Computed values

r2SCAN+rVV10 predicts that a near-interface V_S–Cl defect in an a-HfO2/ML WS2 stack (1.5 Å into the monolayer WS2 from interface 1) (remark: one site in one model; includes a wider rearrangement of the stack; its depth differs with its charge; the same calculation in HSE06 missed its lab check) has a transition level above valence band of monolayer WS2 (+1/-1) of 1.15 eV and a transition level above valence band of monolayer WS2 (-1/-2) of 1.36 eV.